Simulation summary

crystal & space group & functional & B$_{0}$ [GPa] \\
\hline
RbKSnCl$_{6}$ & I-4, No. 82 & DFT-HSE06 & 9 \\
SrB$_{2}$O$_{3}$F$_{2}$ & P31m, No. 157 & DFT-PBEsol & 88 \\
UZnGa & P6$_{3}$/mmc, No. 194 & DFT-PBEsol & 106 \\
K2AcBiS4 & P2/m & PET-MAD-S 1.6 (machine-learned potential) & 37 \\